DFT results

At the DFT (PBEsol) level, CsMgN3O6 (R3) shows a c33 of 63.58 GPa, a c44 of 14.27 GPa, a Poisson's ratio (Voigt–Reuss–Hill average) of 0.283, a longitudinal sound speed in the polycrystalline material of 3.958 km/s, an aggregate shear-wave velocity V_S of 2.176 km/s and a θ_D from elastic constants of 303.6 K.
According to DFT (PBEsol), Ti₃Ru₃GeSi₂ (P6̄2m, no. 189) has a c33 of 253.6 GPa, a c44 of 106.0 GPa, a Poisson's ratio (Voigt–Reuss–Hill average) of 0.313, a longitudinal sound speed in the polycrystalline material of 6.679 km/s, an aggregate shear-wave velocity V_S of 3.485 km/s and a θ_D from elastic constants of 478.2 K.
At the DFT (PBEsol) level, Cs₂Rb₂OAt₂ (I4/mmm, no. 139) shows a c33 of 19.75 GPa, a c44 of 1.13 GPa and a Poisson's ratio (Voigt–Reuss–Hill average) of 0.335.
At the r2SCAN meta-GGA level, YPd₃P (I4mm, no. 107) shows a c33 of 219.9 GPa, a c44 of 48.92 GPa, a Poisson's ratio (Voigt–Reuss–Hill average) of 0.360, a longitudinal sound speed in the polycrystalline material of 4.905 km/s, an aggregate shear-wave velocity V_S of 2.296 km/s and a θ_D from elastic constants of 297.8 K.
At the DFT (PBEsol) level, Mg₅S₄Se (I4/mmm, no. 139) shows a c33 of 147.8 GPa, a c44 of 51.43 GPa, a Poisson's ratio (Voigt–Reuss–Hill average) of 0.218, a longitudinal sound speed in the polycrystalline material of 6.914 km/s, an aggregate shear-wave velocity V_S of 4.151 km/s and a θ_D from elastic constants of 522.2 K.
At the HSE06 hybrid DFT level, IrPt2Al2 (P-3m1) shows a c33 of 324.8 GPa, a c44 of 87.84 GPa, a Poisson's ratio (Voigt–Reuss–Hill average) of 0.306, a longitudinal sound speed in the polycrystalline material of 4.820 km/s, an aggregate shear-wave velocity V_S of 2.549 km/s and a θ_D from elastic constants of 343.9 K.
At the DFT (PBEsol) level, Ag₄SSe (P4mm, no. 99) shows a c33 of 27.72 GPa, a c44 of 1.88 GPa and a Poisson's ratio (Voigt–Reuss–Hill average) of 0.342.
At the DFT (PBEsol) level, AgGaGeO₄ (I4̄, no. 82) shows a c33 of 80.22 GPa, a c44 of 25.94 GPa, a Poisson's ratio (Voigt–Reuss–Hill average) of 0.369, a longitudinal sound speed in the polycrystalline material of 4.458 km/s, an aggregate shear-wave velocity V_S of 2.034 km/s and a θ_D from elastic constants of 279.1 K.